First-principles data

amorphous multicomponent oxide with In, Ga and Zn cations in a mole ratio of 2:1:2, O atom (of those within 4 Å) whose 1s level changes most at an O vacancy (charge +2) | r2SCAN with half a core hole (remark: such values missed their lab check; a learned potential made the glass; some sites include a lasting rearrangement of the glass) | O K-edge NEXAFS centroid position over 528–548 eV, highest among 16 sites, after broadening by 1 eV and aligning to the peak measured for ZnO 539.18 eV | O K-edge NEXAFS centroid variability between sites (1 SD, n = 16) 0.30 eV | ΔE$_{onset}$ at the O K absorption edge (same atom, with defect minus without), mean over 16 sites -0.30 eV | minimum signed shift among 16 sites of the O K-edge NEXAFS onset from that of the same atom in the defect-free cell -1.78 eV | ΔE$_{onset}$ (O K-edge XAS, same atom with defect minus without, max over 16 sites) 0.22 eV | standard deviation (1σ) of the O K-edge absorption onset shift over 16 sites 0.52 eV
(101) surface of α-cristobalite SiO$_2$ with Si-CH$_3$ groups at a coverage of 4.9 nm⁻², F atom (bonded to Si of the surface) of reacted WF6 (split into CH3F5W (with CH3 from the slab, with no bond to the surface) and F (on Si)), θ = 0.61 nm⁻² | PBEsol ΔSCF on r2SCAN+rVV10 geometries (remark: not checked against measurements; other products may be lower) | F 1s BE shift (reference: F attached to W in WF$_6$ vapor) -1.74 eV
monoclinic HfO2 [P21/c], interstitial Fe, charge 0, spin 1, about C1 symmetry, nucleus: Fe with 3 O at 1.96 to 2.04 Å and 4 Hf at 2.55 to 2.75 Å, part of the defect and with the most spin | HSE06 hybrid DFT | local spin population from Voronoi analysis 2.580 electrons | net s-electron spin within the atom's projector augmented-wave sphere -0.004 electrons | integrated p spin density inside the atomic PAW sphere -0.017 electrons | d-projected spin magnetization within the atom's PAW sphere 2.636 electrons
a-Si$_3$N$_4$ slab terminated by NH$_2$ (4.3 nm⁻²) and NH (4.3 nm⁻²), reaction N-H* + HfCl4 → N-HfCl3* + HCl at a full inhibitor layer of 1,2,4-triazole (bound by triazole + NH2* → C2H2N3* + NH3; 3.4 per nm²), less one molecule per cell,, 1.16 nm² surface unit cell | ωB97M-V//r2SCAN+rVV10 (remark: not checked against measurements; an unconfirmed saddle; its edge-sharing tetrahedra may be unusually reactive; one patch of a glass that a learned potential made; the slab has a lower form) | ΔE$_{TS}$ (vs. separated reactants) 0.15 eV | activation barrier relative to the adsorbed state 2.39 eV | ΔE$_{TS}$, inhibited minus uninhibited surface, each at its best site 1.48 eV